DFT results

r2SCAN run on AgCs₃GaSb₃Zn (P6̄2c, hexagonal) finished: main component Vzz of the gallium EFG tensor = 13.76 10²¹ V/m², EFG asymmetry parameter η at Ga = 0.00, ⁶⁹Ga NQR frequency = 28.45 MHz, CQ(⁶⁹Ga) = 56.89 MHz